DFT results

Task: estimate the Boltzmann equation in r²SCAN+U result for Mg4VO5 (space group I4/m, no. 87).
Answer: off-diagonal share of the phonon thermal conductivity at 300 K in an r2SCAN+U BTE calculation 1.62 % and r2SCAN+U BTE mode-averaged phonon linewidth normalized by frequency at 300 K 0.67 %

Q: What does Boltzmann equation in r²SCAN+U give for lithium nickel vanadate (LiNiVO4) (space group Imma, no. 74)?
A: The off-diagonal share of the phonon thermal conductivity at 300 K in an r2SCAN+U BTE calculation is 5.00 % and the r2SCAN+U BTE mode-averaged phonon linewidth normalized by frequency at 300 K is 2.50 %.

Q: What does Boltzmann equation in r²SCAN+U give for pseudobrookite-type cobalt dititanate?
A: The off-diagonal share of the phonon thermal conductivity at 300 K in an r2SCAN+U BTE calculation is 7.51 % and the mean phonon Γ/ω (r2SCAN+U, 300 K) is 3.0 %.

Q: What does Boltzmann equation in r²SCAN+U give for ScV2O6 (space group Cm, no. 8)?
A: The off-diagonal share of the phonon thermal conductivity at 300 K in an r2SCAN+U BTE calculation is 16.00 % and the r2SCAN+U BTE mode-averaged phonon linewidth normalized by frequency at 300 K is 4.20 %.

Q: What does Boltzmann equation in r²SCAN+U give for AlMoO4 (space group Cmmm, no. 65)?
A: The off-diagonal share of the phonon thermal conductivity at 300 K in an r2SCAN+U BTE calculation is 1.93 % and the r2SCAN+U BTE mode-averaged phonon linewidth normalized by frequency at 300 K is 1.57 %.

Task: estimate the Boltzmann equation in r²SCAN+U result for K2Cu3Ge5O14 (space group P-1, no. 2).
Answer: off-diagonal share of the phonon thermal conductivity at 300 K in an r2SCAN+U BTE calculation 21.02 % and mean phonon Γ/ω (r2SCAN+U, 300 K) 3.5 %

Q: What does Boltzmann equation in r²SCAN+U give for LiNi2O4 (space group Imma, no. 74)?
A: The off-diagonal share of the phonon thermal conductivity at 300 K in an r2SCAN+U BTE calculation is 1.41 % and the r2SCAN+U BTE mode-averaged phonon linewidth normalized by frequency at 300 K is 0.70 %.

Task: estimate the Boltzmann equation in r²SCAN+U result for Ti2V4O9 (space group P-3c1, no. 165).
Answer: off-diagonal share of the phonon thermal conductivity at 300 K in an r2SCAN+U BTE calculation 4.09 % and mean phonon Γ/ω (r2SCAN+U, 300 K) 1.0 %

Q: What does Boltzmann equation in r²SCAN+U give for CaCu2V2O8 (space group P21/c, no. 14)?
A: The off-diagonal share of the phonon thermal conductivity at 300 K in an r2SCAN+U BTE calculation is 30.94 % and the r2SCAN+U BTE mode-averaged phonon linewidth normalized by frequency at 300 K is 2.61 %.

Task: estimate the Boltzmann equation in r²SCAN+U result for Ca2FePtO6 (space group P21/c, no. 14).
Answer: off-diagonal share of the phonon thermal conductivity at 300 K in an r2SCAN+U BTE calculation 8.70 % and mean phonon Γ/ω (r2SCAN+U, 300 K) 2.2 %

Task: estimate the Boltzmann equation in r²SCAN+U result for CuNiMnO4 (space group Imma, no. 74).
Answer: off-diagonal share of the phonon thermal conductivity at 300 K in an r2SCAN+U BTE calculation 7.99 % and r2SCAN+U BTE mode-averaged phonon linewidth normalized by frequency at 300 K 3.15 %

Q: What does Boltzmann equation in r²SCAN+U give for NaMn(CO3)2 (space group P-1, no. 2)?
A: The off-diagonal share of the phonon thermal conductivity at 300 K in an r2SCAN+U BTE calculation is 5.62 % and the r2SCAN+U BTE mode-averaged phonon linewidth normalized by frequency at 300 K is 1.94 %.